Crystal & Symmetry & Case & Theory & Remark & Result \\
\hline
IrSb & P63/mmc & (20-21) surface & DFT (r2SCAN) & - & surface energy 1.0 J/m² \\
Th$_{4}$Co$_{5}$AlSi$_{14}$ & I4 & - & DFT (r2SCAN) & - & density 6.77 g/cm³; energy above competing phases 97 meV/atom; cohesive energy 5.33 eV/atom; states at Fermi level 0.38 per eV per atom \\
YWN$_{3}$ & C2/c & (2 2 $\bar{1}$) surface plane & DFT (r2SCAN) & perhaps lowered by a distortion & surface energy 1.3 J/m² \\
KHf$_{2}$N$_{3}$ & P6$_{3}$/mmc & - & DFT (r2SCAN) & - & volume 14 Å³ per atom \\
Zr$_{4}$Si$_{3}$As$_{4}$Te & Pmm2 & - & DFT (r2SCAN) & - & formation energy -0.9 eV per atom \\
Mg8Cd16Zn7PdO32 & C2/m & - & r2SCANh & - & computed band gap with spin-orbit coupling 0.88 eV; density 7.07 g/cm³; energy above competing phases 97 meV/atom \\
ScNbGe2 & Pmn21 & - & r2SCAN+rVV10 & - & mean energy of a set of vacancies 1.77 eV \\
Ca$_{3}$C$_{18}$F$_{2}$ & P$\bar{6}$2m & - & r2SCAN+rVV10, with faces that a learned potential relaxed and DFT didn't & - & formation energy of a 5 nm particle, from slabs that a learned potential relaxed and DFT didn't -0.466 eV per atom \\
Dy$_{3}$Al$_{5}$O$_{12}$ garnet & - & - & DFT (r2SCAN) & 4f levels left out & computed band gap 5.1 eV \\
LiGdAg8Hg14B8Se32 & #81 & - & r2SCAN+rVV10 & - & volume 24 Å³ per atom \\
Pd$_{9}$B$_{2}$ & P$\bar{3}$1m & - & DFT (r2SCAN) & - & formation energy -0.2 eV per atom \\
Ca$_{3}$MoO$_{6}$ & R$\bar{3}$ & - & DFT-PBEsol & - & mean surface energy of the equilibrium shape 0.91 J/m²; share of the equilibrium shape on its main form of face 41 %; flatness of the equilibrium shape 1.01; elongation of the equilibrium shape 1; sphericity of the equilibrium shape 0.94; formation energy of a 5 nm particle -2.694 eV per atom \\